Q: What does GAM give for the (110) surface of VNiGe (space group Pnma) (9.3 Å film) (remark: doubtful: it includes the strain energy of another functional's geometry)?
A: The surface energy is 2.25 J/m².

Task: estimate the rev-vdW-DF2 result for a sheet of PtNb2S6 (space group C2/m) (2 layers) (remark: doubtful).
Answer: work function 5.75 eV

Q: What does rVV10 give for Pt4SSe4Te3 (space group P1)?
A: The lattice constant a is 3.910 Å, the lattice constant b is 6.745 Å and the lattice constant c is 11.40 Å.

Q: What does DFT (r2SCAN) give for the (001) face of Ca₃Au₉Sn₂ (space group C2/m, no. 12) (13.4 Å slab) (remark: doubtful)?
A: The density of states within about 0.2 eV of the Fermi level is 0.361 states/eV per atom.